DFT results

an isolated pair of neutral C and Pt atoms (lowest electronic state found, classical scattering by the repulsive part of the potential, Pt striking C at rest, by laboratory energy) was studied in scalar-relativistic r²SCAN (remark: not checked against measurements), where its stopping cross section due to elastic nuclear collisions at 1724 eV equals 484 eV Å², its stopping cross section due to elastic nuclear collisions at 5173 eV equals 914 eV Å², its stopping cross section due to elastic nuclear collisions at 17242 eV equals 1550 eV Å² and its stopping cross section due to elastic nuclear collisions at 51726 eV equals 2180 eV Å².

Within PBEsol on HSE06 geometries, interstitial N next to interstitial O in diamond cubic Si (space group Fd-3m) (charge 0, spin 1/2, about Cs symmetry, nucleus: O with 2 Si at 1.64 to 1.66 Å, part of the defect, 2.87 Å from the atom with the most spin) (remark: this charge is never the stable one) is found to have an a_iso(¹⁷O) of -13.3 MHz, a ¹⁷O anisotropic hfi parameter (A∥ − a)/2 of -0.25 MHz, an eQV_zz/h at the ¹⁷O nucleus of -4.59 MHz and a net spin within the atom's Voronoi cell of 0.013 electrons.